Computed values

Task: estimate the r2SCAN+rVV10 result for Fm-3m SnTe(110) on Fm-3m ZrO2(110).
Answer: work of separation 0.78 J/m², shortest distance across 2.09 Å and interface dipole 1.95 eV

Task: estimate the r2SCAN+rVV10 result for OsAs2 (010) (Pnnm) with a CrCl3 (0001) (R-3) overlayer.
Answer: work of separation 0.26 J/m², shortest distance across 3.50 Å and interface dipole 0.27 eV

Task: estimate the r2SCAN+rVV10 result for HfGeTe4 (010) (Cmc21) with a Pt (110) (Fm-3m) overlayer (remark: this method failed a lab check: work of separation).
Answer: work of separation 1.86 J/m²

Q: What does r2SCAN+rVV10 give for Pna21 BeSiN2(010) on Fd-3m Ge(111)?
A: The work of separation is 1.31 J/m², the shortest distance across is 1.96 Å and the interface dipole is 0.26 eV.

Q: What does r2SCAN+rVV10 give for La2Hf2O7 (110) (Fd-3m) with a Zr2Se (100) (Pnnm) overlayer (remark: this method failed a lab check: work of separation)?
A: The work of separation is 0.74 J/m².

Q: What does r2SCAN+rVV10 give for AlGaN2 (010) (Pmc21) [wurtzite (10-10)] with a Na2PtO2 (011) (Immm) overlayer?
A: The work of separation is 1.64 J/m², the shortest distance across is 2.12 Å and the interface dipole is -3.85 eV.

Task: estimate the r2SCAN+rVV10 result for WSe2 (0001) (P63/mmc) with a PdCoO2 (0001) (R-3m) overlayer (remark: this method failed a lab check: work of separation).
Answer: work of separation 1.96 J/m²

Q: What does r2SCAN+rVV10 give for InP (110) (F-43m) with a Nb6C5 (11-1) (C2/m) overlayer (remark: this method failed a lab check: work of separation)?
A: The work of separation is 2.23 J/m².